crystal  symmetry  system  method  remark  activation energy of diffusion at a fixed vacancy concentration [eV]
rhodium aluminide  Pm-3m  vacancy-mediated Zn diffusion, substituting for Al, as a complex with a vacant Al site  optB86b-vdW on r²SCAN geometries  the same calculation in r2SCAN missed its lab check  2.03